Computed values

Within r²SCAN, tetragonal TiHfCN (P4/mmm) (+1% biaxial strain in the (001) plane) is found to have an average DOS within approximately ±0.2 eV of the Fermi level of 0.281 states/eV per atom and a mean Fermi velocity ⟨vF⟩ of 6.983 10⁵ m/s.

HfNb2CN2 (P3m1) was studied in PBE, where its average DOS within approximately ±0.2 eV of the Fermi level equals 0.403 states/eV per atom.

Within PBEsol, tetragonal AuCuAs (P4/nmm) is found to have an average DOS within approximately ±0.2 eV of the Fermi level of 0.357 states/eV per atom.

cubic GdPtHgMg (F-43m) was studied in PBEsol+U, where its average DOS within approximately ±0.2 eV of the Fermi level equals 0.583 states/eV per atom, its electron spin polarization in an energy window around EF equals 0.19 % and its highest spin magnetic moment among all atomic sites equals 6.928 μB.

Within WC, tetragonal Ag6InSn (P4/mmm) (remark: doubtful) is found to have an average DOS within approximately ±0.2 eV of the Fermi level of 0.346 states/eV per atom.

Hf4CoCu (C2/m) (-1.5% uniaxial strain along [010]) was studied in PBE, where its average DOS within approximately ±0.2 eV of the Fermi level equals 0.761 states/eV per atom, its electron spin polarization in an energy window around EF equals 3.14 %, its highest spin magnetic moment among all atomic sites equals 0.837 μB, its E_strain equals 2.043 meV atom⁻¹ and its applied uniaxial stress (σ > 0 for tension) equals -2.529 GPa.

Within LDA, FePt2Pd (P4/mmm) (on the lattice of FePt2Ni) is found to have an average DOS within approximately ±0.2 eV of the Fermi level of 1.189 states/eV per atom, a mean Fermi velocity ⟨vF⟩ of 3.091 10⁵ m/s, an electron spin polarization in an energy window around EF of -39.69 % and a highest spin magnetic moment among all atomic sites of 3.035 μB.

A freestanding sheet of BiTaSe4 was studied in PBE, where its average DOS within approximately ±0.2 eV of the Fermi level equals 0.299 states/eV per atom.

Within r²SCAN, CaHgBi (F-43m) (on the lattice of CaAuBi) is found to have an average DOS within approximately ±0.2 eV of the Fermi level of 0.571 states/eV per atom and a mean Fermi velocity ⟨vF⟩ of 5.629 10⁵ m/s.

Within PBE, cubic PdNi3 (Fm-3m) (at 3 GPa) is found to have an average DOS within approximately ±0.2 eV of the Fermi level of 1.514 states/eV per atom, a mean Fermi velocity ⟨vF⟩ of 2.484 10⁵ m/s, an electron spin polarization in an energy window around EF of -64.40 % and a highest spin magnetic moment among all atomic sites of 0.653 μB.

Within LDA, orthorhombic HfTaTi2Si4 (Pmmm) is found to have an average DOS within approximately ±0.2 eV of the Fermi level of 0.559 states/eV per atom.

B2 RuGa (Pm-3m) was studied in revPBE, where its average DOS within approximately ±0.2 eV of the Fermi level equals 0.973 states/eV per atom, its mean Fermi velocity ⟨vF⟩ equals 4.468 10⁵ m/s, its shear modulus (VRH average) equals 83.94 GPa, its VRH-averaged elastic modulus E equals 217.9 GPa, its C11 equals 265.8 GPa and its C12 equals 136.4 GPa.

Within PBE, TaVN2 (P3m1) (-2% biaxial strain in the (0001) plane) is found to have an average DOS within approximately ±0.2 eV of the Fermi level of 0.352 states/eV per atom, a mean Fermi velocity ⟨vF⟩ of 2.421 10⁵ m/s, an E_strain of 9.815 meV atom⁻¹ and a half-trace of the in-plane stress tensor (compression negative) of -6.903 GPa.

Within LDA, tetragonal silver gallate (P4/mmm) (remark: doubtful) is found to have an average DOS within approximately ±0.2 eV of the Fermi level of 0.189 states/eV per atom.

Within PBE+D2, Heusler MnNi2Sb (Fm-3m) is found to have an average DOS within approximately ±0.2 eV of the Fermi level of 0.583 states/eV per atom, a mean Fermi velocity ⟨vF⟩ of 4.318 10⁵ m/s, an electron spin polarization in an energy window around EF of -10.89 % and a highest spin magnetic moment among all atomic sites of 3.570 μB.

Within PBEsol, tetragonal VTeF2 (P4/mmm) (remark: not the ground state) is found to have an average DOS within approximately ±0.2 eV of the Fermi level of 0.807 states/eV per atom, a mean Fermi velocity ⟨vF⟩ of 2.580 10⁵ m/s, an electron spin polarization in an energy window around EF of 80.71 % and a highest spin magnetic moment among all atomic sites of 1.379 μB.

hexagonal Ti3Ir3GeSi2 (P-62m) (at 12 GPa) was studied in PW91, where its average DOS within approximately ±0.2 eV of the Fermi level equals 0.661 states/eV per atom.

monoclinic Zr2CoCu (Pm) was studied in PBE, where its average DOS within approximately ±0.2 eV of the Fermi level equals 0.888 states/eV per atom and its mean Fermi velocity ⟨vF⟩ equals 2.327 10⁵ m/s.

Ni4AgCuBi2 (Pm) was studied in AM05, where its average DOS within approximately ±0.2 eV of the Fermi level equals 0.746 states/eV per atom.

cubic YHg (Pm-3m) was studied in PBEsol, where its average DOS within approximately ±0.2 eV of the Fermi level equals 1.077 states/eV per atom, its mean Fermi velocity ⟨vF⟩ equals 3.508 10⁵ m/s, its shear modulus (VRH average) equals 27.70 GPa, its VRH-averaged elastic modulus E equals 73.88 GPa, its C11 equals 96.01 GPa and its C12 equals 62.95 GPa.

hexagonal ScZn3 (P6_3/mmc) was studied in AM05, where its average DOS within approximately ±0.2 eV of the Fermi level equals 0.492 states/eV per atom.

Within rev-vdW-DF2, hexagonal MgSnSeTe (P-6m2) is found to have an average DOS within approximately ±0.2 eV of the Fermi level of 0.576 states/eV per atom.

tetragonal Ti2CS2 (I4/mmm) was studied in LDA, where its average DOS within approximately ±0.2 eV of the Fermi level equals 0.338 states/eV per atom.

Within PBE+D3(BJ), trigonal Zr2SSeTe2 (P3m1) (-1% uniaxial strain along [1-100]) (remark: doubtful) is found to have an average DOS within approximately ±0.2 eV of the Fermi level of 0.231 states/eV per atom.